[r2SCAN] EuOs4Si4 [I4/mmm]: mass density = 12.47 g/cm3, energy above the convex hull of competing phases = 35 meV atom⁻¹, cohesive energy = 6.41 eV/atom, DOS at the Fermi level = 0.57 per eV per atom
[r2SCAN+rVV10] RbLuS2 [P63/mmc]: mass density = 5.20 g/cm3, cohesive energy = 4.98 eV/atom
[PBE] W9P [Pmm2]: mass density = 17.65 g/cm3, energy above the convex hull of competing phases = 33 meV atom⁻¹, cohesive energy = 7.95 eV/atom, DOS at the Fermi level = 0.44 per eV per atom
[r2SCAN] K2CaSnI6 [P21/m]: mass density = 3.05 g/cm3, energy above the convex hull of competing phases = 36 meV atom⁻¹, cohesive energy = 2.83 eV/atom
[PBE] tellurium [Immm]: mass density = 6.35 g/cm3, energy above the convex hull of competing phases = 85 meV atom⁻¹, cohesive energy = 2.33 eV/atom, DOS at the Fermi level = 0.43 per eV per atom [observed: Te (P3121): cohesive energy = 199 kJ/mol, or 2.06 eV per atom (standard atomisation enthalpy); Te (rhombic): density = 6.24 g/cm³ (293 K)]
[PBE] BeTiN2 [Pna21]: mass density = 3.61 g/cm3, energy above the convex hull of competing phases = 101 meV atom⁻¹, cohesive energy = 6.09 eV/atom
[r2SCAN+rVV10] Ba2SiTe4 [P21/m]: mass density = 5.20 g/cm3, energy above the convex hull of competing phases = 3 meV atom⁻¹, cohesive energy = 4.04 eV/atom [observed: density = 5.2 g/cm³ (monoclinic, calculated from lattice parameters, X-ray)]
[r2SCAN+rVV10] K2CuNbS4 [Fddd]: mass density = 2.94 g/cm3, energy above the convex hull of competing phases = -5 meV atom⁻¹, cohesive energy = 4.36 eV/atom